DFT results

According to r²SCAN+U, Ce(OH)2Cl (space group P2_1/m, #11) has a modulus of rigidity (G) of 27.3 GPa, an E-modulus of 70.3 GPa, a Poisson's ratio σ of 0.29, a D_calc of 4.43 g/cm3, an incompressibility K of 52.6 GPa and a universal elastic anisotropy (A_U) of 1.3.
According to DFT (r2SCAN), W2FeIr9 (space group P4/mmm) has a modulus of rigidity (G) of 218 GPa, an E-modulus of 539 GPa, a Poisson's ratio σ of 0.24, a D_calc of 20.8 g/cm3, an incompressibility K of 345 GPa and a universal elastic anisotropy (A_U) of 0.21.
According to r²SCAN+U, Sr3Mn2TiO9 (space group P-3m1, #164) has a modulus of rigidity (G) of 127 GPa, an E-modulus of 310 GPa, a Poisson's ratio σ of 0.23, a D_calc of 5.55 g/cm3, an incompressibility K of 189 GPa and a universal elastic anisotropy (A_U) of 0.01.
According to r²SCAN+rVV10, Cs2LiBiBr6 (space group Fm-3m, #225) has a modulus of rigidity (G) of 11.7 GPa, an E-modulus of 29.8 GPa, a Poisson's ratio σ of 0.27, a D_calc of 4.71 g/cm3, an incompressibility K of 21.8 GPa and a universal elastic anisotropy (A_U) of 0.01.
According to r²SCAN+U, ordered Ba0.25Sr0.75CoO3 (space group P1, #1) has a modulus of rigidity (G) of 42.8 GPa, an E-modulus of 110 GPa, a Poisson's ratio σ of 0.29, a D_calc of 5.49 g/cm3, an incompressibility K of 86.7 GPa and a universal elastic anisotropy (A_U) of 1.6.
According to DFT (r2SCAN), Ba3In2F12 (space group P4/mbm) has a modulus of rigidity (G) of 27.4 GPa, an E-modulus of 72.1 GPa, a Poisson's ratio σ of 0.32, a D_calc of 5.61 g/cm3, an incompressibility K of 65.4 GPa and a universal elastic anisotropy (A_U) of 0.12.
According to DFT (r2SCAN), Y4PdGa3 (space group Pmm2, #25) has a modulus of rigidity (G) of 26.8 GPa, an E-modulus of 71.6 GPa, a Poisson's ratio σ of 0.34, a D_calc of 5.92 g/cm3, an incompressibility K of 72.8 GPa and a universal elastic anisotropy (A_U) of 3.0.
At the DFT (r2SCAN) level, BiSc(PO4)2 (space group P-3m1, #164) shows a modulus of rigidity (G) of 45.7 GPa, an E-modulus of 122 GPa, a Poisson's ratio σ of 0.34, a D_calc of 4.72 g/cm3, an incompressibility K of 124 GPa and a universal elastic anisotropy (A_U) of 2.5.